First-principles data

HSE06 hybrid DFT gives the (11-20) surface plane of intermetallic SrCa2Mg2Ga2 (R-3m, rhombohedral) (4.8 Å slab) a mean density of states in a window of roughly ±0.2 eV centred on E_F of 0.514 states/eV per atom.